Task: estimate the rev-vdW-DF2//r2SCAN+rVV10 result for the reaction O-TaCl4* + BEt3 → O-TaEtCl3* + BEt2Cl (ligand swap with a co-reactant; following O-H* + TaCl5 → O-TaCl4* + HCl; the grafted Ta is bonded to one O and one OH of the surface) on hydroxylated α-cristobalite SiO2(101) with 4.9 single silanols per nm² (1.63 nm² simulation cell) (remark: not checked against measurements; a higher saddle may lie on the way).
Answer: activation energy with respect to the adsorbed reactant 1.15 eV, relative energy of the transition state (zero = separated reactants) 0.65 eV, E_a,rev (from adsorbed products) 0.51 eV and overall activation energy, largest rise from any state to a later one, with desorption included 1.15 eV